Calculated properties

Q: What does r2SCAN + spin-orbit coupling give for p-type transport in pharmacolite (CaHAsO₄·2H₂O) (remark: The holes are so heavy that they may hop rather than move in bands, which the calculation assumes)?
A: The Seebeck coefficient S at T = 300 K and doping concentration 1e+18 cm⁻³ is 766 μV K⁻¹, the Seebeck coefficient S at T = 300 K and doping concentration 1e+19 cm⁻³ is 568 μV K⁻¹, the Seebeck coefficient S at T = 300 K and doping concentration 1e+20 cm⁻³ is 369 μV K⁻¹ and the Seebeck coefficient S at T = 300 K and doping concentration 1e+21 cm⁻³ is 170 μV K⁻¹.